compound & space group & method & result \\
\hline
tetragonal Cs$_{4}$Ca$_{3}$Cl$_{10}$ & #139 & r²SCAN+rVV10 & number of 5p electrons per cesium atom in filled states 6.0; Cs 5p-band center vs. VBM (occupied states) -5.86 eV; number of 3p electrons per chlorine atom in filled states 5.8; Cl 3p-band center vs. VBM (occupied states) -0.90 eV \\
BaPd3Al5 & Cmcm & DFT-r2SCAN & N_5d(E$_{F}$) of Ba in states/(eV·Ba atom) 0.55; N_4d(E$_{F}$) of Pd in states/(eV·Pd atom) 0.19; N_3p(E$_{F}$) of Al in states/(eV·Al atom) 0.40 \\
triclinic KTlGeTe$_{3}$ & #2 & r²SCAN+rVV10 & Ge 4s-band center vs. VBM (occupied states) -9.23 eV; number of 4p electrons per germanium atom in filled states 2.5; number of 5s electrons per tellurium atom in filled states 1.8; Te 5s-band center vs. VBM (occupied states) -10.55 eV; number of 5p electrons per tellurium atom in filled states 4.4; Te 5p-band center vs. VBM (occupied states) -1.95 eV \\
triclinic C$_{13}$H$_{12}$Cl$_{3}$N$_{3}$Zn & #2 & r²SCAN+rVV10 & energy separation ΔE to the next valence band 0.15 eV \\
orthorhombic Pb$_{2}$CoNpO$_{8}$ & #65 & r²SCAN shifted to the HSE06 gap & n(0) 2.46; electronic dielectric constant 6.05; real part of the complex refractive index at 589 nm 2.91; birefringence Δn at long wavelengths 0.300; Δn at 589 nm 0.461; direct absorption edge (α = 1 μm⁻¹) 1.92 eV \\
Ti4CuAu3 & P4mm & DFT-r2SCAN & average volume per atom 16.2 A^3/atom \\
PrIr3B2 & P6/mmm & DFT-r2SCAN & compression modulus 230 GPa \\
monoclinic Na$_{3}$PaSn$_{2}$Se$_{6}$ & #12 & r²SCAN+rVV10 & energy above the hull (EAH) 2 meV atom⁻¹; crystal binding energy relative to isolated atoms 3.96 eV/atom; ρ 5.34 g/cm³; SOC-corrected formation energy -1.177 eV/atom \\